{"formula": "LaPd2Al2", "sg": "P4/nmm", "case": "(100) surface, 8.8 Å film", "xc": "revPBE", "E_vac − EF [eV]": 3.74}
{"formula": "Ba2CaPbTi4O12", "sg": "I4mm", "xc": "r2SCAN", "remark": "doubtful", "mh* (harmonic average over directions) [m_0]": 1.621}
{"formula": "Sc2PCl2I", "case": "2D slab", "xc": "PBEsol", "a [angstrom]": 3.704, "unit-cell edge length b [angstrom]": 7.224, "distance between the outermost atomic planes [angstrom]": 8.667}
{"formula": "Sn2SiC", "sg": "Pmn21", "xc": "LAK", "average DOS within approximately ±0.4 eV of the Fermi level [states/eV per atom]": 0.318}